Calculations on Pb3STeSe [C2/m] with HISS yield an energy of mixing from Pb3STe2 and Pb3SSe2 in the P-3m1 structure of 15.03 meV/atom. Calculations on Pb₆S₂TeSe₃ [Cm] with HISS yield an energy of mixing from Pb3STe2 and Pb3SSe2 in the P-3m1 structure of 6.778 meV/atom.